Calculated properties

Crystal	Symmetry	Case	Functional	Result
orthorhombic TaNbO5	Pmn21	ε = +3% along [001], all other strain components zero	PBE	calculated bandgap 1.99 eV
simple cubic germanium	-	-	PBEsol	single-crystal elastic constant C44 11.36 GPa